Calculated properties

| Formula | System | Theory | Remark | Result |
|---|---|---|---|---|
| amorphous Si3N4 with 4.3 NH2 and 4.3 NH per nm² | Mo(CO)6 adsorbed on a full inhibitor layer of butanoic acid (bound by nPrCOOH + NH2* → C4H7O2* + NH3; 4.3 per nm²), less one molecule per cell,, 1.16 nm² cell, gas at 10 Pa | transition-state theory on ωB97M-V//r²SCAN+rVV10 | not checked against measurements; one patch of a glass that a learned potential made; the slab has a lower form; with estimated vibrations | log10 of the equilibrium fractional coverage by the intact molecule, ignoring reactions (250 °C) -6.7 |
| amorphous WO3 with 4.1 × 10¹⁴ OH/cm² (model of W native oxide) | MoO2Cl2 adsorbed on a full inhibitor layer of (dimethylamino)trimethylsilane (bound by SiMe3(NMe2) + H* → SiC3H9* + C2H7N; 2.7 per nm²), less one molecule per cell,, cell footprint 1.46 nm², gas pressure set to 10 Pa | transition-state theory on optB88-vdW//r²SCAN+rVV10 | not checked against measurements; one patch of a glass that a learned potential made; with estimated vibrations | log10 of the equilibrium fractional coverage by the intact molecule, ignoring reactions (400 °C) -7.8 |
| clean ruthenium (0001) surface | MoO2Cl2 adsorbed on a full inhibitor layer of 3-hexyne (bound by hexyne → C6H9* + ½ H2; 3.2 per nm²), less one molecule per cell,, cell footprint 1.57 nm², gas pressure set to 10 Pa | transition-state theory on rev-vdW-DF2//r²SCAN+rVV10 | not checked against measurements; with estimated vibrations | log10 of the equilibrium fractional coverage by the intact molecule, ignoring reactions (400 °C) -9.8 |
| clean copper (111) surface | trimethylaluminium adsorbed, cell footprint 0.88 nm², gas pressure set to 10 Pa | transition-state theory on r²SCAN+rVV10 | - | log10 of the equilibrium fractional coverage by the intact molecule, ignoring reactions (250 °C) -2.8 |
| clean platinum (111) surface | MoCl5 adsorbed on a full inhibitor layer of ethanol (bound by EtOH → C2H5O* + ½ H2; 4.2 per nm²), less one molecule per cell,, cell footprint 1.67 nm², gas pressure set to 10 Pa | transition-state theory on rev-vdW-DF2//r²SCAN+rVV10 | not checked against measurements; with estimated vibrations | log10 of the equilibrium fractional coverage by the intact molecule, ignoring reactions (400 °C) -5.5 |
| amorphous Al2O3 with a surface F density of 7.2 nm⁻² | aniline adsorbed, cell footprint 1.11 nm², gas pressure set to 10 Pa | transition-state theory on optB88-vdW//r²SCAN+rVV10 | not checked against measurements; includes a rearrangement of the surface; one patch of a glass that a learned potential made; the slab has a lower form | log10 of the equilibrium fractional coverage by the intact molecule, ignoring reactions (250 °C) 0.0 |
| amorphous SiO2 with 4.1 OH/nm² | tricarbonyl(trimethylenemethane)ruthenium adsorbed on a full inhibitor layer of (tert-butyl)(dimethylamino)dimethylsilane (bound by SiMe2(tBu)(NMe2) + H* → SiC6H15* + C2H7N; 2.1 per nm²), cell footprint 1.45 nm², gas pressure set to 10 Pa | transition-state theory on HSE06-D3(BJ)//r²SCAN+rVV10 | not checked against measurements; one patch of a glass that a learned potential made; the slab has a lower form; with estimated vibrations | log10 of the equilibrium fractional coverage by the intact molecule, ignoring reactions (250 °C) -7.9 |
| clean TiN (100) facet | MoCl5 adsorbed on a full inhibitor layer of CF3COOH (bound by CF3COOH → C2O2F3* + ½ H2; 5.6 per nm²), cell footprint 1.78 nm², gas pressure set to 10 Pa | transition-state theory on optB88-vdW//r²SCAN+rVV10 | not checked against measurements; with estimated vibrations | log10 of the equilibrium fractional coverage by the intact molecule, ignoring reactions (400 °C) -10.3 |
| native copper oxide modeled as Cu2O(100) with 5.6 bridging OH nm⁻² | tetrakis(dimethylamido)titanium adsorbed, cell footprint 1.43 nm², gas pressure set to 10 Pa | transition-state theory on HSE06-D3(BJ)//r²SCAN+rVV10 | not checked against measurements | log10 of the equilibrium fractional coverage by the intact molecule, ignoring reactions (250 °C) -3.5 |
| clean tungsten (110) surface | HCOOH adsorbed, cell footprint 1.13 nm², gas pressure set to 10 Pa | transition-state theory on r²SCAN+rVV10 | - | log10 of the equilibrium fractional coverage by the intact molecule, ignoring reactions (250 °C) 0.0 |
| (2×1)-reconstructed Si0.5Ge0.5(100) with each dimer atom capped by one Cl | Si2H6 adsorbed, cell footprint 1.22 nm², gas pressure set to 10 Pa | transition-state theory on optB88-vdW//r²SCAN+rVV10 | not checked against measurements; a lower, reacted state exists; one random arrangement of the alloy | log10 of the equilibrium fractional coverage by the intact molecule, ignoring reactions (250 °C) -8.2 |
| clean molybdenum (110) surface | Mo(CO)6 adsorbed on a full inhibitor layer of methanethiol (bound by MeSH → CH3S* + ½ H2; 7.8 per nm²), less one molecule per cell,, cell footprint 1.54 nm², gas pressure set to 10 Pa | transition-state theory on optB88-vdW//r²SCAN+rVV10 | not checked against measurements; with estimated vibrations | log10 of the equilibrium fractional coverage by the intact molecule, ignoring reactions (250 °C) -7.5 |
| amorphous HfO2 with 6.7 OH per nm² | tetrakis(dimethylamido)hafnium adsorbed on a full inhibitor layer of 3-hexyne (bound by hexyne + H* → C6H11*; 2.5 per nm²), less one molecule per cell,, 1.19 nm² cell, gas at 10 Pa | transition-state theory on rev-vdW-DF2//r²SCAN+rVV10 | not checked against measurements; one patch of a glass that a learned potential made; with estimated vibrations | log10 of the equilibrium fractional coverage by the intact molecule, ignoring reactions (250 °C) -7.8 |
| clean C54-TiSi2(001) surface | tricarbonyl(trimethylenemethane)ruthenium adsorbed on a full inhibitor layer of trimethoxy(propyl)silane (bound by Si(nPr)(OMe)3 → SiC5H13O2* + CH3O*; 1.3 per nm²), less one molecule per cell,, cell footprint 1.57 nm², gas pressure set to 10 Pa | transition-state theory on optB88-vdW//r²SCAN+rVV10 | not checked against measurements; the slab has a lower form; with estimated vibrations | log10 of the equilibrium fractional coverage by the intact molecule, ignoring reactions (250 °C) 0.0 |
| Si(100) (2×1) reconstructed surface with every dimer atom capped by one Cl | SnCl4 adsorbed, cell footprint 1.18 nm², gas pressure set to 10 Pa | transition-state theory on ωB97M-V//r²SCAN+rVV10 | not checked against measurements | log10 of the equilibrium fractional coverage by the intact molecule, ignoring reactions (250 °C) -9.4 |